Computed values

Within r²SCAN+rVV10, the band of the C-C stretch of CH3 bonded to C (mixed with the wag of CH2 bonded to C and Si; one mode per cell) at the reacting site after the step O-H* + Si(nPr)Cl3 → O-Si(nPr)Cl2* + HCl on amorphous SiO2 with a surface OH density of 4.1 nm⁻² (simulation cell of 1.5 nm²) (remark: one small patch, and a learned potential made the glass; the product may have lower forms) is found to have a mean length of the stretching bonds of 1.523 Å, a Cartesian force constant between the bond's two atoms (along the bond) of 18.4 eV/Å² and a share of the named motion in the band of 57 %.
Within r²SCAN+rVV10, the band of the Si-H stretch of SiH bonded to three Si (one mode per cell) at the reacting site before the step SiH2Cl* → SiH* + HCl(g) (at two bonded surface atoms (Ge-SiH2Cl and Ge-H)) on Si(110) covered with hydrogen except at the reacting site (simulation cell of 1.3 nm²) is found to have a mean length of the stretching bonds of 1.497 Å and a Cartesian force constant between the bond's two atoms (along the bond) of 15.5 eV/Å².